{"compound": "ScTi2Ru3", "space_group": "P4/mmm, no. 123", "system": "neutral Ru monovacancy (V_Ru) (next to 6 Ru and 8 Ti), 54-atom simulation cell", "method": "PBEsol", "DOS near EF (about ±0.4 eV) [states/eV per atom]": 0.434}
{"compound": "Zr4TeS7", "space_group": "Cm, no. 8", "method": "r²SCAN+D3(BJ)", "average distance from Te to its 3 nearest neighbors [Å]": 2.902, "average distance from S to its 3 nearest neighbors [Å]": 2.564}